Computed values

* GaP, O–N complex (OP–NP), Cs-symmetric defect, net charge 0: r2SCAN ⟨d(O–Ga)⟩ (defect O, 3 neighbors, 64-site cell, 1 k-point) 2.004 angstrom, ⟨d(N–Ga)⟩ (defect N, 4 neighbors, 64-site cell, 1 k-point) 2.049 angstrom, net spin magnetic moment 1 μ_B